We ran PET-OMat-S (machine-learned potential) on La2Ru2Zn [Immm] and found that its volume per atom is 21.7 Å3/atom.

We ran HISS on Hf₂WIrO₈(100) [Cmm2] (thickness t = 10.2 Å) (remark: doubtful: it includes the strain energy of another functional's geometry) and found that its surface energy per unit area is 2.07 J/m2.